First-principles data

When PbSnTe2 [Pmma] ((001)-plane biaxial strain: +0.5%) is calculated with DFT (PBEsol) (remark: doubtful), the density of states within about 0.2 eV of the Fermi energy is 0.117 states/eV per atom.

We ran DFT (PBEsol) on Au3InSb [P2/m] (ε_[001] = +3%, uniaxial) and found that its density of states within about 0.2 eV of the Fermi energy is 0.355 states/eV per atom and its tension-positive uniaxial stress is 0.512 GPa.

When CSi3 [C2] is calculated with DFT (r2SCAN), the density of states within about 0.2 eV of the Fermi energy is 0.239 states/eV per atom.